- GaAlN2 in Pmn21, (100) surface, 9.4 Å film: HSE06@PBE calculated E_gap 3.75 eV
- VHfSe4 in C2/m, No. 12, two-dimensional crystal, 1L: rSCAN calculated E_gap 0.00 eV
- ZnMgCl4, two-dimensional crystal: PBEsol+D3(BJ) calculated E_gap 5.03 eV
- magnesium metavanadate (MgV2O6) in C2/m, No. 12, (010) surface plane, film thickness 5.2 Å: LAK calculated E_gap 2.91 eV